## SiAsS (P-1)
vdW-DF3-opt1 results
lowest q = 0 optical phonon frequency ν_opt (minus sign if imaginary): 107.8 cm-1